Calculations on selenium at the iodine position (Se_I) (1-fold site) in tellurium tetraiodide (space group P-1, no. 2) (1 in 24) with r²SCAN+D3(BJ) (remark: doubtful) yield a net spin moment of the cell of 0.926 μB.
With DFT (r2SCAN), we obtain for a neutral nitrogen-site vacancy (V_N) (site 3 of 4) in KCN4HO5 (space group Cc, no. 9) (24-atom cell) a net spin moment of the cell of 1 μB and a largest spin moment on one atom of 0.438 μB.
Calculations on In substituting for Ti in Rb2TiBr6 (space group Fm-3m) (1 in 4) with DFT (r2SCAN) (remark: doubtful: the moment doesn't fit the electron count, so bands are partly filled on this k-mesh) yield a net spin moment of the cell of 0.501 μB and a largest spin moment on one atom of 0.041 μB.
With DFT-LDA, we obtain for molybdenum at the silicon position (Mo_Si) in silicon disulfide (space group P21/c, no. 14) (1 in 12) a net spin moment of the cell of 0.000 μB and a largest spin moment on one atom of 0.000 μB.